DFT results

La5YAu4Ag2 (I4mm)
functional: r2SCAN meta-GGA
ρ: 9.327 g/cc
average nearest-neighbour interatomic distance: 3.197 Å
lattice parameter a: 5.313 Å
unit-cell parameter c: 22.54 Å
average nearest-neighbor distance at the 14-coordinate Ag site: 3.475 Å